Computed values

amorphous InGaZnO4, O atom (bonded to 1 In, 1 Ga and 2 Zn; 3.27 Å from the defect) at interstitial H (charge -1; as H on metal; nearest metals Zn at 1.6 Å, Ga at 1.9 Å, Zn at 2.7 Å, Zn at 3.0 Å and Zn at 3.6 Å) / r2SCAN (remark: not checked against measurements; a learned potential made the glass; usually not the lowest form at this charge; without the cell's charged background, about 0.2 eV higher per unit of positive charge; with the core hole its sign may differ) / ΔEB(O 1s, initial state) with respect to the pristine-film O average 0.43 eV / initial-state contribution to the O 1s binding energy shift, referenced to the same atom with no defect present -0.15 eV
amorphous oxide with a metal composition of In:Ga:Zn = 2:1:3, O atom (bonded to 1 In, 1 Ga and 1 Zn; 3.78 Å from the defect) at an O vacancy holding one H (charge -1; as H on metal; the missing O was bonded to 2 In, 1 Ga and 1 Zn; nearest metals In at 2.1 Å, Zn at 2.1 Å, Ga at 2.1 Å, In at 2.2 Å and Zn at 3.3 Å) / r2SCAN (remark: not checked against measurements; a learned potential made the glass; metals trap two of the electrons, and in HSE06 such forms are almost never as stable as charge +1; includes a lasting rearrangement of the glass; without the cell's charged background, about 0.2 eV higher per unit of positive charge; with the core hole its sign may differ) / ΔEB(O 1s, initial state) with respect to the pristine-film O average -0.20 eV / initial-state contribution to the O 1s binding energy shift, referenced to the same atom with no defect present 0.01 eV
amorphous oxide with a metal composition of In:Ga:Zn = 3:1:1, O atom (bonded to 4 In; 3.03 Å from the defect) at an O vacancy holding two H (charge 0; as two H on metals; the missing O was bonded to 3 In; nearest metals In at 2.0 Å, In at 2.2 Å, In at 2.5 Å, Zn at 2.6 Å and In at 3.6 Å) / r2SCAN (remark: not checked against measurements; a learned potential made the glass; with the core hole its sign may differ) / ΔEB(O 1s, initial state) with respect to the pristine-film O average -0.02 eV / initial-state contribution to the O 1s binding energy shift, referenced to the same atom with no defect present -0.02 eV
amorphous In-Ga-Zn oxide (In:Ga:Zn = 1:2:1), O atom (bonded to 1 In, 2 Ga and 1 Zn; 2.64 Å from the defect) at interstitial H (charge +1; as a hydroxyl; nearest metals Ga at 2.4 Å, Ga at 2.4 Å, Zn at 2.4 Å, Ga at 2.7 Å and Zn at 2.9 Å) / r2SCAN (remark: not checked against measurements; a learned potential made the glass; without the cell's charged background, about 0.2 eV higher per unit of positive charge; with the core hole its sign may differ) / ΔEB(O 1s, initial state) with respect to the pristine-film O average 0.34 eV / initial-state contribution to the O 1s binding energy shift, referenced to the same atom with no defect present 0.18 eV
amorphous In-Ga-Zn oxide (In:Ga:Zn = 2:2:1), O atom (bonded to 2 In and 1 Ga; 3.73 Å from the defect) at interstitial H (charge +1; as a hydroxyl; nearest metals Ga at 2.4 Å, In at 2.6 Å, In at 2.7 Å, In at 3.0 Å and Ga at 3.3 Å) / r2SCAN (remark: not checked against measurements; a learned potential made the glass; includes a lasting rearrangement of the glass; without the cell's charged background, about 0.2 eV higher per unit of positive charge; with the core hole its sign may differ) / ΔEB(O 1s, initial state) with respect to the pristine-film O average 0.45 eV / initial-state contribution to the O 1s binding energy shift, referenced to the same atom with no defect present 0.26 eV
amorphous oxide with a metal composition of In:Ga:Zn = 2:1:1, O atom (neighbours Zn at 1.99 Å (which has 4 O), Ga at 2.03 Å (5 O), In at 2.13 Å (5 O), In at 2.15 Å (5 O)), defect-free, melt-quenched sample 1 / r2SCAN (remark: not checked against measurements; a learned potential made the glass) / ΔEB(O 1s, initial state) with respect to the pristine-film O average 0.39 eV
amorphous oxide with a metal composition of In:Ga:Zn = 1:3:2, O atom (bonded to 3 Ga; 2.88 Å from the defect) at interstitial H (charge -1; as H on metal; nearest metals Zn at 1.7 Å, Zn at 1.7 Å, Ga at 2.8 Å, Ga at 3.0 Å and Ga at 3.4 Å) / r2SCAN (remark: not checked against measurements; a learned potential made the glass; usually not the lowest form at this charge; without the cell's charged background, about 0.2 eV higher per unit of positive charge; with the core hole its sign may differ) / ΔEB(O 1s, initial state) with respect to the pristine-film O average 0.66 eV / initial-state contribution to the O 1s binding energy shift, referenced to the same atom with no defect present 0.07 eV
amorphous In-Ga mixed oxide with a molar In-to-Ga ratio of 1:5, O atom (bonded to 2 In and 2 Ga; 2.66 Å from the defect) at interstitial H (charge -1; as H on metal; nearest metals Ga at 1.7 Å, In at 2.3 Å, Ga at 2.5 Å, In at 2.8 Å and In at 3.1 Å) / r2SCAN (remark: not checked against measurements; a learned potential made the glass; usually not the lowest form at this charge; without the cell's charged background, about 0.2 eV higher per unit of positive charge; with the core hole its sign may differ) / ΔEB(O 1s, initial state) with respect to the pristine-film O average 0.01 eV / initial-state contribution to the O 1s binding energy shift, referenced to the same atom with no defect present -0.40 eV
amorphous In-Ga oxide (In:Ga = 3:1), O atom (bonded to 2 In and 1 Ga; 3.53 Å from the defect) at interstitial H (charge -1; as H on metal; nearest metals In at 1.8 Å, In at 2.1 Å, In at 3.1 Å, In at 3.5 Å and In at 3.7 Å) / r2SCAN (remark: not checked against measurements; a learned potential made the glass; usually not the lowest form at this charge; without the cell's charged background, about 0.2 eV higher per unit of positive charge; with the core hole its sign may differ) / ΔEB(O 1s, initial state) with respect to the pristine-film O average -0.57 eV / initial-state contribution to the O 1s binding energy shift, referenced to the same atom with no defect present 0.00 eV
amorphous In-Ga-Zn oxide (In:Ga:Zn = 2:1:2), O atom (bonded to 2 Ga and 1 Zn; 3.81 Å from the defect) at interstitial H (charge -1; as H on metal; nearest metals Zn at 1.7 Å, Zn at 1.7 Å, In at 2.7 Å, In at 3.2 Å and Zn at 3.4 Å) / r2SCAN (remark: not checked against measurements; a learned potential made the glass; usually not the lowest form at this charge; without the cell's charged background, about 0.2 eV higher per unit of positive charge; with the core hole its sign may differ) / ΔEB(O 1s, initial state) with respect to the pristine-film O average -0.20 eV / initial-state contribution to the O 1s binding energy shift, referenced to the same atom with no defect present -0.11 eV